Computed values

1. hydroxyl-covered hexagonal La$_{2}$O$_{3}$(0001) bearing 10.0 OH groups per square nanometer, N atom (in C6H16HfN2; bonded to 2 C and Hf; one of 2 alike) of the adsorbed product of the step O-H* + O-Hf(NEtMe)3* → (O)2Hf(NEtMe)2* + HNEtMe (earlier: Hf(NEtMe)4 binds at O-H and loses NEtMe as HNEtMe), surface coverage 0.83 nm⁻²: r2SCAN ΔSCF on r2SCAN+rVV10 geometries (remark: not checked against measurements; one of several forms of this termination; the surface is metastable, as it has a lower form; the product may have lower forms) nitrogen 1s chemical shift (initial-state part only) vs. N bonded to 2 C and Hf in gas-phase tetrakis(ethylmethylamino)hafnium -1.20 eV